{"formula": "Cl-terminated Si(100)-(2×1) (one Cl per dimer atom)", "case": "etch step (*O)(*Si)(*SiCl)SiCl + HCl(g) → (*Si)(*SiCl)SiCl2···*OH (HCl adding across the Si-O back bond; O inserted in one of its back bonds), 1.18 nm² cell", "xc": "r²SCAN+rVV10", "length of the newly formed Si–Cl bond in the product [Å]": 2.26, "length of the newly formed O–H bond in the product [Å]": 0.99}
{"formula": "reaction Ni(acac)* → Ni(CH3C(O)CHC(CH2)O)* + H* on Ni/Si-terminated NiSi(010) (axes b < a < c)", "case": "acac: acetylacetonate", "xc": "harmonic transition-state theory on r²SCAN+rVV10//rev-vdW-DF2", "remark": "the same calculation in rev-vdW-DF2 missed its lab check on barriers", "decadic logarithm of the forward rate coefficient in s⁻¹ at 200 °C": 5.6, "decadic logarithm of the forward rate coefficient in s⁻¹ at 300 °C": 7.1, "decadic logarithm of the forward rate coefficient in s⁻¹ at 400 °C": 8.1, "log10(k_rev/s⁻¹) at 300 °C, per site at unit coverages": -0.1}
{"formula": "breaking of the Si-N bond of the SiN_x model cluster Si(NHSiH₃)(OH)₂-NHSiH₃ by the HF/H₃O⁺ pair in water", "case": "3 further explicit waters, etchant at 1 mol/L, its parts already together, associative path", "xc": "ωB97M-V/SMD//B3LYP-D4", "remark": "this method missed its lab check", "reactant complex (RC) electronic energy relative to infinitely separated reactants [kJ mol⁻¹]": -61.6, "TS1 electronic energy relative to the free reactants (Si-F bond forms) [kJ mol⁻¹]": -46.1, "first-intermediate (adduct) electronic energy relative to the free reactants [kJ mol⁻¹]": -106.4, "electronic energy of TS2 (H transfer) relative to the separated reactants [kJ mol⁻¹]": -81.6, "electronic energy of the addition intermediate Int2 relative to the separated-reactant asymptote [kJ mol⁻¹]": -132.9, "electronic energy of the post-reactive complex measured from the reactants at infinite separation [kJ mol⁻¹]": -141.9}
{"formula": "amorphous In-Ga-Zn-O (In:Ga:Zn = 2:2:1)", "case": "In atom (bonded to 5 O; 3.11 Å from the defect) at interstitial H (charge -1; as H on metal; nearest metals Ga at 1.6 Å, In at 2.7 Å, Zn at 2.8 Å, In at 3.1 Å and Ga at 3.5 Å)", "xc": "r²SCAN", "remark": "such values missed their lab check, which had only other elements; a learned potential made the glass; usually not the lowest form at this charge; includes a lasting rearrangement of the glass", "nuclear quadrupole interaction constant C_Q(¹¹⁵In) [MHz]": 160, "EFG asymmetry parameter η": 0.75}
{"formula": "titanium monosilicide", "sg": "Pnma, no. 62", "case": "free-standing [001] nanowire (d = 0.48 nm), 6 atoms per repeat, as Ti3Si3", "xc": "RPBE on rescaled r²SCAN geometries", "remark": "not checked against measurements; partly reconstructed from the ideal cut", "energy per atom relative to the bulk crystal at 0 K [eV atom⁻¹]": 1.391, "(E − E_bulk)/A at 0 K (A the nominal surface area) [J m-2]": 1.76}
{"formula": "H atom elimination from GaH₂ upon gas-phase electron capture to leave the GaH⁻ anion", "xc": "B2GP-PLYP-D3(BJ)//ωB97X-D3(BJ)", "remark": "not checked against measurements", "thermochemical threshold at 0 K [eV]": 1.57}
{"formula": "conversion of adsorbed CH₃CH and adsorbed oxygen into adsorbed CH₂CH and adsorbed OH on Ir(111)", "xc": "RPBE//rev-vdW-DF2", "remark": "not checked against measurements", "reaction energy with each species adsorbed separately [eV]": 0.03}
{"formula": "Ru(0001) (clean surface)", "case": "inhibitor layer of butyltrihydroxysilane (bound by Si(nBu)(OH)3 → SiC4H11O3* + ½ H2), 1.57 nm² cell", "xc": "RPBE//r²SCAN+rVV10", "remark": "r2SCAN+rVV10 missed its lab check on layers' densities and losses", "reaction energy per added molecule from 3.8 to 4.4 per nm² [eV]": 0.42, "reaction energy per added molecule from 4.4 to 5.1 per nm² [eV]": 2.52, "reaction energy per added molecule from 5.1 to 5.7 per nm² [eV]": 3.14}
{"formula": "clean RuAl(110)", "case": "Cl atom (bonded to Zr, and to Ru of the surface; one of 4 alike) of intact adsorbed ZrCl4, coverage 1.00 per nm²", "xc": "RPBE ΔSCF on r²SCAN+rVV10 geometries", "remark": "not checked against measurements", "ΔEB(Cl 2p3/2) relative to Zr-bonded Cl in ZrCl₄ gas with the surface's pre-adsorption work function added [eV]": -2.76}
{"formula": "gaseous Si(OH)(OtBu)", "case": "name: (tert-butoxo)(hydroxo)silicon", "xc": "ωB97X-D3(BJ)", "stockholder (Hirshfeld) charge on Si [e]": 0.26, "Hirshfeld charge of the hydroxo ligand [e]": -0.15, "Hirshfeld partial charge of the tert-butoxo ligand [e]": -0.12}
{"formula": "reaction Al(C2H5)3(g) → 1/4 Al4C3(s) + 3/2 C(s) + 15/4 CH4(g)", "xc": "optB88-vdW//rev-vdW-DF2", "remark": "this method missed its lab check, putting depositions too far uphill", "reaction energy from total electronic energies [eV]": -2.47, "thermodynamic driving force as ΔG of reaction at 200 °C, each gas at 1 bar [eV]": -3.97, "thermodynamic driving force as ΔG of reaction at 300 °C, each gas at 1 bar [eV]": -4.24, "thermodynamic driving force as ΔG of reaction at 400 °C, each gas at 1 bar [eV]": -4.50}
{"formula": "PH₂ on Ru/Si-terminated RuSi(110) (CsCl prototype)", "xc": "RPBE//rev-vdW-DF2", "remark": "the same calculation in rev-vdW-DF2 missed its lab check", "ΔEf [PH₃(g)/H₂(g) reference] [eV]": -0.87}
{"formula": "silicon nitride", "sg": "P6₃/m, no. 176", "case": "β-Si3N4-type structure, in compression along [2-1-10], other stresses relaxed", "xc": "r²SCAN", "Si-N bond length (most elongated or least shortened bond) under a compressive strain of 0% [Å]": 1.735, "Si-N bond length (most elongated or least shortened bond) under a compressive strain of 0.8% [Å]": 1.736, "Si-N bond length (most elongated or least shortened bond) under a compressive strain of 2% [Å]": 1.738, "Si-N bond length (most elongated or least shortened bond) under a compressive strain of 4% [Å]": 1.741, "Si-N bond length (most elongated or least shortened bond) under a compressive strain of 6% [Å]": 1.745, "Si-N bond length (most elongated or least shortened bond) under a compressive strain of 8% [Å]": 1.749}
{"formula": "an O vacancy in amorphous Ga-Zn oxide (Ga:Zn = 1:5)", "case": "150-atom sample no. 3", "xc": "HISS + transition-state theory with r²SCAN prefactors", "remark": "a learned potential made the glass; not checked against measurements", "lg(D / cm² s⁻¹) at 100 °C, Fermi level at EC, with trapping at charge 0": -43.1, "lg(D / cm² s⁻¹) at 200 °C, Fermi level at EC, with trapping at charge 0": -34.3, "lg(D / cm² s⁻¹) at 300 °C, Fermi level at EC, with trapping at charge 0": -28.6, "lg(D / cm² s⁻¹) at 400 °C, Fermi level at EC, with trapping at charge 0": -24.6}
{"formula": "free-standing (110) film of 16 cation layers cut from zinc blende (F-43m) GaN", "case": "indexed on a 4.5 × 4.5 × 4.5 Å cell, bare", "xc": "r²SCAN+rVV10", "remark": "not checked against measurements", "surface stress fxx (x along the 3.18 Å cell edge, tensile > 0) [N/m]": -1.02, "surface stress σs perpendicular to the 3.18 Å cell vector (negative if compressive) [N/m]": -0.20, "absolute value of the shear surface stress τxy with x parallel to the 3.18 Å lattice vector [N/m]": 0.00}
{"formula": "F adsorbed on clean Al(111), coverage 21.8 nm⁻²", "case": "removal of one surface atom as AlF(g), 0.83 nm² cell", "xc": "rev-vdW-DF2//r²SCAN+rVV10", "remark": "not checked against measurements; a rebuilt layer, which a real surface needn't reach; an upper bound", "removal energy at the easiest site found, with any ligands taken from the surface [eV]": 2.92}
{"formula": "O2 adsorbed on amorphous Si2N2O with 1.7 NH2, 3.4 OH and 3.4 NH per nm²", "case": "coverage 0.85 per nm², intact", "xc": "r²SCAN+rVV10", "remark": "one small patch, and a learned potential made the glass; the surface is metastable, as it has a lower form; at best metastable, as a reacted form is lower in r2SCAN+rVV10", "E_def,surf [eV]": 0.00, "deformation energy of the adsorbate [eV]": 0.00, "interaction energy between the distorted adsorbate and distorted surface [eV]": -0.18, "E_ads,nl (nonlocal dispersion part of the adsorption energy) [eV]": -0.11, "ΔZPVE upon adsorption [eV]": 0.02, "highest adsorbate harmonic frequency [1/cm]": 1621}
{"formula": "Hf₀.₅Zr₀.₅O₂ in the polar orthorhombic Pca2_1 phase", "case": "(111) film at -2% biaxial strain, one quasi-random Hf16Zr16O64 cell, uniform polarization reversal with oxygen crossing the cation planes, through Pbcm", "xc": "LDA", "remark": "not checked against measurements", "c-axis spontaneous polarization, half the polarization change on switching [μC/cm2]": 64.9}
{"formula": "metathesis reaction RhCl(CO)₂ + BH₃ → RhH(CO)₂ + BH₂Cl in the gas phase", "xc": "transition-state theory with Eckart tunneling on PBE0-D3(BJ)//ωB97X-D3(BJ)", "remark": "not checked against measurements; in ωB97M-V at 300 °C it's limited by collisions, so only an upper bound; overstated, as the saddle lies below the reactants; the pair may be trapped as a complex", "log₁₀[k∞(100 °C)/(cm³ molec⁻¹ s⁻¹)]": -9.2, "log₁₀[k∞(200 °C)/(cm³ molec⁻¹ s⁻¹)]": -9.2, "log₁₀[k∞(300 °C)/(cm³ molec⁻¹ s⁻¹)]": -9.1, "log₁₀[k∞(400 °C)/(cm³ molec⁻¹ s⁻¹)]": -9.1}
{"formula": "gas-phase dissociation AlMe2(NH3) → AlMe(NH3) + CH3", "xc": "PBE0-D3(BJ)//ωB97X-D3(BJ)", "remark": "not checked against measurements", "ΔE_diss(0 K) [eV]": 2.37}
{"formula": "regular Si-O bond near the boundary between an amorphous SiO₂ layer and its amorphous InGaZnO₄ underlayer (model 2)", "case": "2.1 Å into the amorphous SiO2 from interface 1, total charge 0, reaction: Si-O + a free H atom → Si• + H-O", "xc": "r²SCAN", "remark": "one path at one site in one model; an end point may not be fully relaxed; a higher saddle may be missing; more than one step, with one saddle converged; the path dips below its end; only H's modes are counted; not checked against measurements", "zero-point energy contribution to the forward reaction barrier for hydrogen (¹H) [eV]": 0.060, "zero-point energy of the transition state minus that of the reactant state, with deuterium [eV]": 0.043, "zero-point energy correction to the reverse barrier for hydrogen [eV]": -0.183, "change in reverse barrier height due to zero-point energy, D case [eV]": -0.130, "zero-point vibrational energy (ZPVE) correction to the energy of reaction, with H [eV]": 0.244, "ΔE_ZPE (reaction, D) [eV]": 0.172}
{"formula": "SnO2 (P42/mnm) with Ta on 4.17% of the Sn sites (1.1×10²¹ cm⁻³)", "case": "periodic array of neutral dopants, at the undoped r2SCAN lattice, no spin-orbit coupling", "xc": "r²SCAN", "remark": "not checked against measurements", "rigid-band EF − E_CBM of the pure host at equal electron concentration [eV]": 1.293, "Fermi-level density of states N(EF) for the same number of electrons in rigid host bands [per eV per cm³]": 1.8e+21}
{"formula": "zinc selenide", "sg": "F4̄3m, no. 216", "case": "Hg substituting for Zn at an intrinsic stacking fault (ISF) on (111), charge 0", "xc": "HSE06 on r²SCAN geometries", "remark": "not checked against measurements", "segregation energy at the site closest to the fault plane (negative = bound) [eV]": -0.007}
{"formula": "disordered RuO2 layer on Ru(0001), with 3.8 OH per nm² (a model of ruthenium's native oxide)", "case": "reaction Ru(tmm)(CO)3 → Ru(tmm)(CO)2* + CO (Ru(tmm)(CO)3 = tricarbonyl(trimethylenemethane)ruthenium) at a full inhibitor layer of butanethiol (bound by BuSH + OH* → C4H9S* + H2O; 3.8 per nm²), 1.57 nm² cell", "xc": "r²SCAN+rVV10", "remark": "not checked against measurements; one patch of a glass that a learned potential made; other bonds change too", "energy of the separated products relative to the separated reactants [eV]": 1.73}